r²SCAN gives N2NaTa [R-3m] a formation energy from the elements of -1.12 eV/atom. r²SCAN predicts that Li7O3 [P63/mmc] has a formation energy from the elements of -1.59 eV/atom. r²SCAN gives LuYCo2C2 [Pmmm] a formation energy from the elements of -0.38 eV/atom. r²SCAN gives In3Ti2N5 [R3m] a formation energy from the elements of -0.77 eV/atom. r²SCAN gives BaNi3Se4 [I-42m] a formation energy from the elements of -0.67 eV/atom. r2SCAN+rVV10 gives BaIn2Se2Te2 [Cccm] a formation energy from the elements of -1.09 eV/atom. r²SCAN predicts that Zn3TiO5 [Pmma] has a formation energy from the elements of -2.17 eV/atom. Measurements on MgSiO3 (Pnma) find a formation enthalpy of -1445.1 kJ/mol (perovskite (orthorhombic), 298 K). r²SCAN gives MgSiO3 [Pnma] a formation energy from the elements of -2.80 eV/atom. r²SCAN gives CoNiAs [Amm2] a formation energy from the elements of -0.10 eV/atom. r²SCAN predicts that Bi2Sc2TeY [P6_3/mmc] has a formation energy from the elements of -1.10 eV/atom. r2SCAN+U predicts that La2O5V [Pnma] has a formation energy from the elements of -3.40 eV/atom. r2SCAN+rVV10 predicts that Ge2S6Si [Ibam] has a formation energy from the elements of -0.48 eV/atom. r2SCAN+U predicts that AlFeGaO6Rh [Cm] has a formation energy from the elements of -2.02 eV/atom. r²SCAN gives Ba2HfO5Ra [Immm] a formation energy from the elements of -3.20 eV/atom. r²SCAN predicts that AuFr [Pm-3m] has a formation energy from the elements of -0.31 eV/atom. r2SCAN+U gives Li3Fe(O2)3 [P6322] a formation energy from the elements of -1.15 eV/atom. r²SCAN predicts that Al2MnNi [P4/mmm] has a formation energy from the elements of -0.49 eV/atom. r2SCAN+U predicts that FeGaO6Sc2 [Pna2_1] has a formation energy from the elements of -2.92 eV/atom. r²SCAN gives BW4Y [I-4m2] a formation energy from the elements of -0.06 eV/atom. r2SCAN+rVV10 predicts that HfInTe5Y [Pm] has a formation energy from the elements of -0.97 eV/atom. r²SCAN predicts that Li2MoTe3 [Pma2] has a formation energy from the elements of -0.71 eV/atom. r²SCAN gives Ti2FeCoSi [R3m] a formation energy from the elements of -0.40 eV/atom. As measured, O4Ru (monoclinic, C2/c) has a formation enthalpy of -240 kJ/mol (298 K). r2SCAN+rVV10 predicts that O4Ru [C2/c] (spin polarization neglected) has a formation energy from the elements of -0.69 eV/atom. As measured, F3Fe (R-3c) has a formation enthalpy of -1042 kJ/mol (298 K). r2SCAN+U predicts that ReO3-type F3Fe [Pm-3m] has a formation energy from the elements of -2.63 eV/atom.